Simulation summary

transition-state theory on rev-vdW-DF2//r2SCAN+rVV10 (no better than guessing on published processes) predicts that the initial uptake of MoO2Cl2 with no inhibitor on bare Mo(110) versus AlN(0001), with NH2 on three in four of the top Al atoms and NH3 on the rest (precursor at 10 Pa) (remark: this method missed its lab check on sticking probabilities; first steps on ideal surfaces, not a film's selectivity; the limits are for a further step that takes 1 s or no time; this approach missed its lab check on selectivity; uptake on AlN is rough; uptake on Mo(110) may be too high) has a lower limit of log10 of the uptake rate on Mo(110) over that on AlN (250 °C) of 3.9, a lower limit of log10 of the uptake rate on Mo(110) over that on AlN (400 °C) of 4.4, a lower limit of log10 of the uptake rate on Mo(110) over that on AlN (550 °C) of 4.6, a upper limit of log10 of the uptake rate on Mo(110) over that on AlN (250 °C) of 7.1, a upper limit of log10 of the uptake rate on Mo(110) over that on AlN (400 °C) of 6.8 and a upper limit of log10 of the uptake rate on Mo(110) over that on AlN (550 °C) of 6.6.